First-principles data

At the r2SCAN level, MgNpRuO₆ (space group P4₂nm) shows a heat of formation of -2.39 eV/atom.
At the r2SCAN level, Cu2MgSiTeSe3 (space group Cm) shows a mass density of 4.85 g/cm3, a ΔE vs. competing phases of 49 meV atom⁻¹ and an atomization energy per atom of 3.56 eV/atom.
According to r²SCAN+rVV10, FeCuAsI (space group P2₁/c) has a computed bandgap of 0.07 eV.
According to r²SCANh, Li₂HgS₂ (space group I4/mmm) has a volume of 26.4 A^3/atom.
According to r²SCAN+rVV10, In₃NbS₆ (space group P2₁/m) has a computed direct band gap of 0.55 eV.
At the r2SCAN level, ScAg₂Sn (space group Cmcm) shows a heat of formation of -0.31 eV/atom.
At the r²SCAN+U level, Mn₂IrO₆ (space group P2₁/c) shows a mass density of 7.40 g/cm3, a ΔE vs. competing phases of 8 meV atom⁻¹ and a total density of states (TDOS) at E_F of 0.19 per eV per atom.
At the r2SCAN level, BaSiBi₂ (space group C2/c) shows a volume of 33.5 A^3/atom.
According to PBEsol+DMFT at 600 K, Ba₂CrS₄ (space group Pnma) (double counting: following, bands: pbesol, kelvin: 600) has a proportion of states on the magnetic ions at that gap's poorer edge of 49 %.
According to r²SCAN+U+rVV10, Cu2GaO4 (space group Imma) has a volume of 10.1 A^3/atom.
According to r²SCAN+rVV10, LaAgMgSe3 (space group Pnma) has a heat of formation of -1.42 eV/atom.
According to r2SCAN, a (010)-oriented FrRbRaSrBi₂ surface (space group Pmc2₁) has an IP of 2.21 eV.